DFT results

## baddeleyite-type hafnium oxide, Co substitutional on Hf (Co$_{Hf}$), charge -1, spin 2, about C1 symmetry, nucleus: O with 1 Co at 2.02 Å and 2 Hf at 2.02 to 2.03 Å, 2.02 Å from the atom with the most spin
r2SCAN on HSE06 geometries results
remark: in a test radical the isotropic part was over 25% off the all-electron value
a$_{iso}$(¹⁷O): -16.2 MHz
¹⁷O axial hyperfine parameter b with A∥ = a + 2b: -5.87 MHz

## α-quartz silica, F in an interstitial position (F$_{i}$), charge 0, spin 1/2, about C1 symmetry, nucleus: O with 2 Si at 1.68 to 2.04 Å, with the most spin
DFT-HSE06 results
a$_{iso}$(¹⁷O): -51.4 MHz
¹⁷O axial hyperfine parameter b with A∥ = a + 2b: -126 MHz
nuclear quadrupole coupling constant of ¹⁷O: -12.8 MHz
η$_Q$: 0.66
Voronoi atomic spin population ρ: 0.813 electrons
integrated s spin density inside the atomic PAW sphere: 0.012 electrons

## bixbyite In2O3 (Ia-3), interstitial N, charge 0, spin 1/2, about C1 symmetry, nucleus: O with 1 N at 1.34 Å and 2 In at 2.07 to 2.34 Å, part of the defect, 1.34 Å from the atom with the most spin
r2SCAN on HSE06 geometries results
remark: in a test radical the isotropic part was over 25% off the all-electron value
a$_{iso}$(¹⁷O): -50.4 MHz
¹⁷O axial hyperfine parameter b with A∥ = a + 2b: -60.4 MHz

## α-alumina, N–vacancy defect pair (N$_{O}$–v$_{O}$), charge 0, spin 1/2, about C1 symmetry, nucleus: O with 4 Al at 1.85 to 1.97 Å, 3.26 Å from the atom with the most spin
r2SCAN on HSE06 geometries results
remark: in a test radical the isotropic part was over 25% off the all-electron value
a$_{iso}$(¹⁷O): -15.1 MHz
¹⁷O axial hyperfine parameter b with A∥ = a + 2b: -3.26 MHz

## HfZrO4 (Pc), Ti on Hf's site, polar orthorhombic phase, Hf and Zr in alternate (001) planes, charge -2, spin 1, about C1 symmetry, nucleus: O with 2 Zr at 2.03 to 2.17 Å and 1 Hf at 2.10 Å, 3.59 Å from the atom with the most spin
DD-PBE0 on HSE06 geometries results
a$_{iso}$(¹⁷O): -2.52 MHz
¹⁷O axial hyperfine parameter b with A∥ = a + 2b: -0.66 MHz
nuclear quadrupole coupling constant of ¹⁷O: 1.32 MHz
Voronoi atomic spin population ρ: 0.013 electrons

## hexagonal lanthanum oxide, C substitutional on La (C$_{La}$), charge +3, spin 1, about C1 symmetry, nucleus: O with 4 La at 2.34 to 2.43 Å, 6.4 Å from the atom with the most spin
PBEsol on HSE06 geometries results
remark: a lower, rearranged state exists; not fully relaxed
a$_{iso}$(¹⁷O): -2.31 MHz
¹⁷O axial hyperfine parameter b with A∥ = a + 2b: -5.84 MHz
nuclear quadrupole coupling constant of ¹⁷O: -1.43 MHz
Voronoi atomic spin population ρ: 0.075 electrons

## anatase (titanium dioxide), Al–vacancy defect pair (Al$_{Ti}$–v$_{O}$), charge +2, spin 1/2, about C1 symmetry, nucleus: O with 3 Ti at 2.05 to 2.23 Å, with the most spin
DFT-HSE06 results
remark: the defect's images may have set the spin's place
a$_{iso}$(¹⁷O): -49.8 MHz
¹⁷O axial hyperfine parameter b with A∥ = a + 2b: -129 MHz
nuclear quadrupole coupling constant of ¹⁷O: -14.3 MHz
η$_Q$: 0.18
Voronoi atomic spin population ρ: 0.880 electrons
integrated s spin density inside the atomic PAW sphere: 0.013 electrons

## wurtzite ZnO (P63mc), Ru on Zn's site, charge +1, spin 5/2, about C3v symmetry, nucleus: O with 3 Zn at 2.02 Å and 1 Ru at 2.05 Å, 2.05 Å from the atom with the most spin, mean of 4 alike
PBEsol on HSE06 geometries results
a$_{iso}$(¹⁷O): -13.7 MHz
¹⁷O axial hyperfine parameter b with A∥ = a + 2b: -1.72 MHz
nuclear quadrupole coupling constant of ¹⁷O: -0.11 MHz
Voronoi atomic spin population ρ: 0.297 electrons